First-principles data

Crystal  Space group  Functional  E_inv (r2SCAN, negative for inverted bands) [eV]
RbCdInBi2  P21/m  r2SCAN with spin-orbit coupling  -0.24
trigonal GST225  -  r2SCAN with spin-orbit coupling  0.10
lithium mercury indium antimonide LiHgInSb2  R3m  r2SCAN with spin-orbit coupling  -0.03
BiInTeSe  R-3m  r2SCAN with spin-orbit coupling  0.57
sodium mercury arsenide NaHgAs  Pnma  r2SCAN with spin-orbit coupling  -0.70
YPtBi (yttrium platinum bismuth)  F-43m  r2SCAN with spin-orbit coupling  -1.00
GeBi2Po2Te2  R-3m  r2SCAN with spin-orbit coupling  -0.25
strontium tin arsenide SrSn2As2  R-3m  r2SCAN with spin-orbit coupling  -0.05
SnPbCa2Po3Te  Pmmm  r2SCAN with spin-orbit coupling  -0.50